- gas-phase reaction Al(CH3CH(CH3)O)(N(CH3)2)2 → Al(CH3CH(CH2)O)(N(CH3)2) + HN(CH3)2: transition-state theory on PBE0-D3(BJ) with Lindemann falloff (remark: the same calculation in ωB97M-V missed its lab check on main-group rates; the saddle lies below the separated products) log10 of the rate coefficient in s⁻¹ at 300 °C with N2 as bath gas at 100 Pa -1.2
- rutile tin dioxide, Sn-site Mg, charge +1, spin 3/2, about Cs symmetry, nucleus: Sn with 6 O at 2.02 to 2.08 Å, 3.61 Å from the atom with the most spin, mean of 2 alike: PBEsol on HSE06 geometries (remark: a lower, rearranged state exists; the ground state is unsure; not a gapped ground state in this method) local spin population from Voronoi analysis -0.002 electrons
- initially bare Mo(110), after adsorbing 14.3 N per nm², 0.84 nm² cell: r2SCAN+rVV10 (remark: a rebuilt layer, which a real surface needn't reach) mean Bader charge before the modification, lifted surface Mo bonded to 3 N of the added atoms -0.07 e, average Bader charge after modification on lifted surface Mo bonded to 3 added N 1.45 e, average length of the intact Mo–Mo back bonds before surface modification, for a lifted surface Mo that binds 3 added N 2.724 angstrom, bond length d_avg after modification (unbroken backbonds to Mo neighbors, lifted surface Mo coordinated to 3 added N) 2.819 angstrom
- the gas-phase dissociative ionization e⁻ + Ir(EtCp)(cod) → Ir(cod)⁺ + EtCp + 2 e⁻, cod: 1,5-cyclooctadiene: r2SCAN-D4//ωB97X-D3(BJ) (remark: not checked against measurements) thermochemical onset at 0 K 10.60 eV
- the reaction CH3C(CH2)CHC(CH3)CH2O* + O* → CH3C(CH)CHC(CH3)CH2O* + OH* on Ru(0001): harmonic transition-state theory on r2SCAN+rVV10//rev-vdW-DF2 (remark: the same calculation in rev-vdW-DF2 missed its lab check on barriers) log₁₀(k1/s⁻¹), forward step, per site with θ = 1 for each adsorbed reactant, T = 200 °C -1.6, log₁₀(k1/s⁻¹), forward step, per site with θ = 1 for each adsorbed reactant, T = 300 °C 1.1, log₁₀(k1/s⁻¹), forward step, per site with θ = 1 for each adsorbed reactant, T = 400 °C 3.0, base-10 logarithm of the per-site reverse rate constant in s⁻¹ at 300 °C and unit coverages 2.5
- Al3Sc [Pm-3m], (211) surface, outer planes as cut: Al2/AlSc/Al2/AlSc at depths of 0.0/0.8/1.7/2.5 Å: rev-vdW-DF2 (remark: not checked against measurements) surface energy σ (at mid-range chemical potentials) 1.6 J/m^2, surface energy σ (Al-poor limit) 1.6 J/m^2, surface energy σ (Al-rich limit) 1.5 J/m^2
- alpha-quartz silica [No. 154], Si-site Sn neighboring an O vacancy, charge -1, spin 1/2, about C1 symmetry, nucleus: O with 2 Si at 1.61 to 1.64 Å, 3.66 Å from the atom with the most spin: r2SCAN on HSE06 geometries eQV_zz/h at the ¹⁷O nucleus -4.91 MHz, local spin population from Voronoi analysis 0.018 electrons
- amorphous In-Ga-Zn oxide (In:Ga:Zn = 4:2:3), In atom (neighbours O at 2.11, 2.14, 2.30, 2.35, 2.39 and 2.56 Å; nearest metal Ga at 3.03 Å; 2.07 Å from the defect) at an O vacancy (charge +1; the missing O was bonded to 2 In and 1 Ga; nearest metals Ga at 1.7 Å, In at 2.0 Å, In at 2.1 Å, In at 3.1 Å and Ga at 3.2 Å): HSE06 on r2SCAN geometries (remark: not checked against measurements; a learned potential made the glass; this method's Ga and In couplings were 30 to 70% too small in two measured radicals; the isotropic part lacks core polarization; this form is never the stable one in HSE06) isotropic hyperfine constant A_iso of ¹¹⁵In 1097 MHz, A_min(¹¹⁵In) (hyperfine principal value of smallest magnitude) 1051 MHz, intermediate-magnitude principal value of the ¹¹⁵In hyperfine tensor 1052 MHz, ¹¹⁵In A-tensor principal value (largest by absolute value) 1187 MHz